Simulation summary

| formula | space group | system | theory | remark | result |
|---|---|---|---|---|---|
| (110) InZnZr2 surface | P4/mmm | 6.4 Å film | hybrid DFT (HSE06) | - | work function 3.69 eV |
| ordered In0.6Ga0.4Te | C2/m | Hg_Ga, 1 in 6 | DFT (r2SCAN) | - | substitution energy 0.06 eV |
| Cd2Mg2Se3Te | C2 | S_Se (site 2 of 2), 1 in 12 | BEEF-vdW | doubtful: it includes the strain energy of another functional's geometry | substitution energy -0.24 eV |
| Sn2CuAuAg7 | Cm | - | hybrid DFT (HSE06) | - | volume 18.1 Å³/atom |
| Ni3Fe3Mn2 | P4mm | - | HSE03 | - | density of states within about 0.4 eV of the Fermi level 0.364 states/eV per atom; spin polarisation near the Fermi level -43.27 %; largest spin moment on one atom 3.897 μB |
| AuAgTa16 | C2/m | - | hybrid DFT (HSE06) | doubtful: it includes the strain energy of another functional's geometry | energy of mixing from Ta8Au and Ta8Ag in the I4/mmm structure -2.252 meV/atom |
| ScLa3N2O3 | Cm | - | DFT (r2SCAN) | - | volume 17.7 Å³/atom |
| ordered Sr0.5Ca0.5Ag3 | Pmm2 | - | DFT (r2SCAN) | - | formation energy -0.18 eV/atom |
| ZrTe2S | P2_1/m | - | HSE06+D3(BJ) | - | density of states within about 0.4 eV of the Fermi level 0.161 states/eV per atom |
| (11-20) Al2B2P3Sb surface | R3m | 7.3 Å film | DFT (LDA) | - | ionization potential 5.11 eV |
| Ga2Al2Se3S2 | Cm | - | MACE-MPA-0 (machine-learned potential) | - | bulk modulus 44 GPa |
| InMgSr3 | C2/c | - | DFT-PBEsol | - | lattice constant a 5.777 Å; lattice constant b 22.07 Å; lattice constant c 5.771 Å |
| Cd8S4SeTe3 | Cm | - | PET-MAD-S 1.6 (machine-learned potential) | - | bulk modulus 48 GPa |
| InHg2RbTe4 | I222 | neutral Rb_i, 32-atom cell, from the pure elements | DFT (r2SCAN) | doubtful: it includes the strain energy of another functional's geometry | formation energy -0.88 eV |
| Ca2RhAgN | P4/mmm | Cd substituting for Ca, 1 in 12 | TM | doubtful: it includes the strain energy of another functional's geometry | substitution energy 1.81 eV |
| BiMgO3 | R-3 | - | MACE-MPA-0 (machine-learned potential) | without LO-TO splitting | highest zone-center phonon 551 cm-1 |
| CdZn2CuTi3Si2 | Amm2 | - | PET-MAD-S 1.6 (machine-learned potential) | - | shear modulus (Hill average) 56.23 GPa; Young's modulus (Hill average) 145.7 GPa; highest zone-centre vibration of the computed cell 357.2 cm⁻¹; Poisson's ratio (Hill average) 0.296; longitudinal speed of sound in a polycrystal 5.606 km/s; transverse speed of sound in a polycrystal 3.019 km/s |
| ZnRh3La2 | R-3m | neutral V_Rh, 24-atom cell, from the pure elements | PET-MAD-S 1.6 (machine-learned potential) | - | formation energy 1.93 eV |
| rock-salt cadmium selenide | - | Y_Cd, 1 in 16 | DFT (r2SCAN) | - | density of states within about 0.4 eV of the Fermi level 0.063 states/eV per atom |
| NiPt3Fe2 | P4/mmm | - | EAM (force field) | - | bulk modulus 212 GPa |
| SnPb4S5 | C2/m | P_S (next to 5 Pb and 1 Sn), 1 in 15 | hybrid DFT (HSE06) | doubtful | substitution energy 1.70 eV |
| Co2NbScSb2 | Pmn2_1 | - | DFT-PBEsol | - | volume 17.5 Å³/atom |
| (110) ZnTlLiSe2 surface | C2/m | 11.6 Å film | DFT (r2SCAN) | - | ionization potential 5.47 eV |
| Ga3Nb3Ti7Sb3 | P-62m | neutral V_Sb, 32-atom cell | DFT-PBEsol | doubtful: the average over energy may be far from the value at the Fermi level itself, and can even change the other way | density of states within about 0.4 eV of the Fermi level 0.942 states/eV per atom |